substrate-free ZrO2 film with a thickness of 6 cation layers, cut parallel to the (010) plane of the polar Pca21 crystal, c-axis polarization, NH-for-O substitution on both sides of the slab (1 per side, cell area 27 Å²) by HSE06 on r2SCAN+rVV10 geometries (remark: not checked against measurements; the bare film is only metastable) -> ΔE per O → NH substitution vs. the bare slab (NH3 in, H2O out, negative if favorable) 1.183 eV
substrate-free Hf0.5Zr0.5O2 film with a thickness of 4 cation layers, cut parallel to the (101) plane of the polar Pca21 crystal, polarization along c, alternating Hf and Zr planes, 1×2 supercell, 1 O²⁻ moved from the negative to the positive surface per 74 Å² cell by r2SCAN on r2SCAN+rVV10 geometries (remark: not checked against measurements; the bare film is only metastable; it may have no barrier to the lower form; only metastable) -> energy of the modified slab minus that of the bare slab, per pair of charges added to the faces -0.647 eV